DFT results

r2SCAN+rVV10 run on Mo₃SnS₈ (Pmm2, #25), biaxially strained by +2.4% in the (010) plane (remark: doubtful: the average over energy may be far from the value at the Fermi level itself, and can even change the other way) finished: N(E) within ~0.4 eV of EF = 0.199 states/eV per atom
SevenNet-0 (machine-learned potential) run on Cu₃Ga₂AlO₆ (C2/m, #12) finished: G_Hill = 53.62 GPa, Hill-averaged Young's modulus = 144.4 GPa, Poisson's ratio νH in the Hill approximation = 0.347, polycrystalline longitudinal sound velocity = 6.329 km s⁻¹, polycrystalline transverse sound velocity = 3.063 km s⁻¹, θD from elastic constants = 461.2 K